Mo3B2 in #127 | DFT-LDA (remark: doubtful: it includes the strain energy of another functional's geometry) | formation energy: -0.4 eV/atom
B5P2AsSb2 in R3m | r²SCAN | formation energy: 0.1 eV/atom
Pb2H3I in P-3m1 | HSE (remark: doubtful: it includes the strain energy of another functional's geometry) | formation energy: 0.2 eV/atom
Cd3GeO in #221 | r²SCAN | formation energy: -0.1 eV/atom